Compound  Space group  Theory  N(E_F) [per eV per atom]
BeMnNaSe₃  Cmcm  r2SCAN meta-GGA  0.23